Computed values

Calculations on Lu-doped polar orthorhombic Hf₀.₅Zr₀.₅O₂ (Pca2₁) with Lu on 6.25% of cation sites and charge-compensating vacancies on 1.56% of O sites (biaxially strained (-2%) (001) film, single Hf₁₅Zr₁₅Lu₂O₆₃ SQS, coherent polarization reversal, O-crossing path through Pbcm (cation planes traversed)) with HSE06 on r2SCAN+rVV10 geometries (remark: not checked against measurements) yield an energy barrier for polarization reversal of 158.6 meV per formula unit.
With PBEsol, we obtain for polar Pca2₁ HfO₂ with cation-site fractions of 6.25% Al and 6.25% Ta (film orientation (001), biaxial strain -2%, one Hf₂₈Al₂Ta₂O₆₄ SQS, switching path: uniform, polar ↔ spacer layer swap) (remark: not checked against measurements) an energy barrier for polarization reversal of 81.2 meV per formula unit, a ΔE(reversed − initial), same dopant site occupancy of 8.8 meV per formula unit and a spontaneous polarisation along c, taken as half the switched charge of 57.1 μC cm⁻².
With LDA, we obtain for wurtzite-type GaN with zinc substituted on 16.7% and germanium on 16.7% of the cation sites (zero external stress, single Ga₃₂Zn₈Ge₈N₄₈ SQS cell, lowest-lying free (unconstrained) switching path found, 48-f.u. cell) (remark: not checked against measurements) an energy barrier for polarization reversal of 107.8 meV per formula unit.
With LDA, we obtain for In-doped polar orthorhombic ZrO₂ (Pca2₁) with In on 6.25% of cation sites and charge-compensating vacancies on 1.56% of O sites ((001) thin film, 0% epitaxial strain, one Zr₃₀In₂O₆₃ SQS supercell, lowest unconstrained path found for ferroelectric switching of 32 f.u.) (remark: not checked against measurements; its saddle is one of uniform reversal) an energy barrier for polarization reversal of 27.4 meV per formula unit.
With LDA, we obtain for Sn-substituted Pca2₁ Hf₀.₅Zr₀.₅O₂, 6.25% of cation sites (film orientation (001), biaxial strain 0%, one Hf₁₅Zr₁₅Sn₂O₆₄ SQS, switching path: uniform, polar ↔ spacer layer swap) (remark: not checked against measurements) an energy barrier for polarization reversal of 56.4 meV per formula unit, a ΔE(reversed − initial), same dopant site occupancy of 0.1 meV per formula unit and a spontaneous polarisation along c, taken as half the switched charge of 55.3 μC cm⁻².
Calculations on wurtzite-type GaN with beryllium substituted on 8.33% and hafnium on 8.33% of the cation sites (zero external stress, single Ga₄₀Be₄Hf₄N₄₈ SQS cell, lowest-lying free (unconstrained) switching path found, 48-f.u. cell) with HSE06 on r2SCAN+rVV10 geometries (remark: not checked against measurements) yield an energy barrier for polarization reversal of 90.7 meV per formula unit.
Calculations on Zn-doped polar orthorhombic ZrO₂ (Pca2₁) with Zn on 3.12% of cation sites and charge-compensating vacancies on 1.56% of O sites ((111) layer under equibiaxial strain of +2%, one Zr₃₁ZnO₆₃ special quasi-random cell, domain-wall-free polarization reversal through the tetragonal phase) with r2SCAN (remark: not checked against measurements) yield an energy barrier for polarization reversal of 14.5 meV per formula unit, a ΔE(reversed − initial), same dopant site occupancy of 5.7 meV per formula unit and a spontaneous polarisation along c, taken as half the switched charge of 40.0 μC cm⁻².
Calculations on the polar orthorhombic Pca2_1 phase of ZrO₂ with 12.5% of its cations replaced by Al clustered on neighbouring sites and 3.12% of its O sites vacant for charge compensation (free of stress, Zr₂₈Al₄O₆₂ per cell, easiest unconstrained route found for 180° polarization switching in 32 formula units) with PBEsol (remark: not checked against measurements) yield an energy barrier for polarization reversal of 29.1 meV per formula unit.
With r2SCAN+rVV10, we obtain for wurtzite-type GaN with calcium substituted on 8.33% and hafnium on 8.33% of the cation sites ((0001) epitaxial film, biaxial strain of 0%, alloy modelled by one Ga₄₀Ca₄Hf₄N₄₈ SQS, spatially uniform P reversal passing through hexagonal BN-like layers) (remark: not checked against measurements) an energy barrier for polarization reversal of 440.2 meV per formula unit, a ΔE(reversed − initial), same dopant site occupancy of 13.6 meV per formula unit and a spontaneous polarisation along c, taken as half the switched charge of 123.6 μC cm⁻².
With LDA, we obtain for Ti-substituted Pca2₁ Hf₀.₂₅Zr₀.₇₅O₂, 3.12% of cation sites (zero stress, single Zr₂₄Hf₇TiO₆₄ SQS, homogeneous polarization switching via Pbcm, O ions crossing the cation planes) (remark: not checked against measurements) an energy barrier for polarization reversal of 132.3 meV per formula unit, a ΔE(reversed − initial), same dopant site occupancy of 0.1 meV per formula unit and a spontaneous polarisation along c, taken as half the switched charge of 66.6 μC cm⁻².
Calculations on wurtzite ZnO with scandium substituted on 8.33% of cation sites and a compensating cation-vacancy concentration of 4.17% of cation sites (zero external stress, single Zn₄₂Sc₄O₄₈ SQS cell, lowest-lying free (unconstrained) switching path found, 48-f.u. cell) with HSE06 on r2SCAN+rVV10 geometries (remark: not checked against measurements) yield an energy barrier for polarization reversal of 34.6 meV per formula unit.
With r2SCAN, we obtain for polar Pca2₁ HfO₂ with cation-site fractions of 6.25% Y and 3.12% Mo (zero stress, single Hf₂₉Y₂MoO₆₄ SQS, homogeneous polarization switching via Pbcm, O ions crossing the cation planes) (remark: not checked against measurements) an energy barrier for polarization reversal of 172.8 meV per formula unit, a ΔE(reversed − initial), same dopant site occupancy of 2.1 meV per formula unit and a spontaneous polarisation along c, taken as half the switched charge of 69.5 μC cm⁻².